Calculated properties

Calculations on a nanosheet of Bi₂GaGe₂InSe₈ with PBE (remark: doubtful: the cell and its end members may not have kept one structure) yield a mixing enthalpy ΔH_mix with respect to GeBiInSe₄ and GeBiGaSe₄ in the same 2D structure of 3.830 meV atom⁻¹.